DFT results

V_O defect in amorphous InGaZnO$_{4}$ with a low density of 5.24 g/cm³ (168-atom sample no. 5, Fermi level at the conduction band minimum, against ½O2) was studied in HSE06 (relaxed in HSE06) (remark: a learned potential made the glass; not checked against measurements), where its formation energy E^f[X^q] of the lowest-energy site, q = 0 equals 2.49 eV.